A Mg atom (in C5H5Mg; bonded to 5 C, and to 2 O of the surface) of the adsorbed product of the step O-H* + MgCp2 → O-Mg(C5H5)* + CpH on Ge(100)-(2×1), with one OH and one H on each dimer, and every OH on the same side of the row (coverage 0.78 per nm²) was studied in PBEsol ΔSCF on r²SCAN+rVV10 geometries (remark: not checked against measurements; the product may have lower forms), where its core-level Mg 2p3/2 binding-energy shift relative to Mg bonded to 10 C in gaseous MgCp2 equals -1.58 eV.
An O atom (in C5O5W; bonded to C; 2.8 Å above the adsorbate-free surface's top heavy atom; one of 4 alike) of the adsorbed product of the step W(CO)6 → W(CO)5* + CO on hydroxylated α-Al2O3 (0001) facet with bridge-bonded OH at a surface concentration of 15.3/nm² (adsorption density 0.73 nm⁻²) was studied in r²SCAN on r²SCAN+rVV10 geometries (remark: the product may have lower forms), where its Bader effective charge of oxygen in the ground state equals -1.15 e, its QTAIM charge of O in the presence of the core hole, including the hole's charge equals -0.70 e, its screening electrons gained by the adsorbate with the core hole (Bader count, which overstates charge transfer) equals 0.13 and its range (max − min) of O 1s shifts over like atoms in the initial-state approximation equals 0.20 eV.
An ordered monolayer of the alkyne C12H5F17 (Si-H* + R-C≡CH → Si-CH=CHR*, R = 1H,1H,2H,2H-perfluorodecyl) on Si(110), with one H on each top Si atom (3.19 molecules per nm², 2 per cell) was studied in rev-vdW-DF2 (remark: not checked against measurements), where its energy of reaction per attached molecule starting from the unfunctionalised substrate and the gas (negative if downhill) equals -2.66 eV and its area-normalised energy of reaction between the uncoated substrate and the vapour (negative when exothermic) equals -8.5 eV/nm².
Within rev-vdW-DF2 on r²SCAN+rVV10 geometries, one P atom on unsupported pristine monolayer WS2 in the 1H phase (remark: r2SCAN+rVV10 missed the one such barrier measured; the atom probably desorbs more easily than it passes; partly strain, at r2SCAN+rVV10's lattice constant) is found to have a ΔE‡ for passage through the sheet (from the landing site) of 3.82 eV.
Within r²SCAN+rVV10, a surface O atom (bonded to 3 Hf, and to Hf of the adsorbate; 1.0 Å below the adsorbate-free surface's top heavy atom) beside the adsorbed product of the step O-H* + O-Hf(OtBu)3* → (O)2Hf(OtBu)2* + tBuOH (earlier: Hf(OtBu)4 binds at O-H and loses OtBu as tBuOH) on hydroxylated (-111) face of monoclinic-phase HfO2 bearing 2.3 terminal and 2.3 bridging OH groups per square nanometer (adsorption density 0.76 nm⁻²) (remark: the product may have lower forms) is found to have a minimum bond distance r_min(O–Hf) of 2.11 angstrom, a longest O–Hf bond length of 2.37 angstrom and a substrate–adsorbate bond distance d(O–Hf) of 2.28 angstrom.
A Ti atom (in Cl2Ti; bonded to 2 Cl, and to 4 O of the surface) of the adsorbed product of the step TiCl3* → TiCl2* + Cl* (earlier: TiCl4 dissociates at its bond to Cl) on bare wurtzite ZnO(10-10) (coverage 0.75 per nm²) was studied in HSE06 ΔSCF on r²SCAN+rVV10 geometries (remark: not checked against measurements; the product may have lower forms; less sure, as electrons probably drifted into a level that the hole pulls down; less sure for a transition metal in a compound), where its Ti 2p3/2 core-level shift with respect to Ti bound to 4 Cl atoms in gaseous TiCl4 equals -1.94 eV.
Within ωB97M-V//ωB97X-D3(BJ), the gas-phase dissociation PtF(acac)⁺ → Pt(acac) + F⁺ (acac: acetylacetonato) (remark: not checked against measurements) is found to have a dissociation energy D_0 of 13.37 eV.
the reaction MoF5* → MoF4* + F* on Si-terminated tetragonal MoSi2(112) precovered with 5.6 I per nm² (1.24 nm² cell) was studied in RPBE//rev-vdW-DF2 (remark: the surface itself rearranges; the layer rearranges into a higher form than its reference, and a lower one may exist; the search may have missed a lower arrangement of the layer; further bonds break past the saddle), where its Ea,app (from the gas-phase reactant) equals 1.88 eV.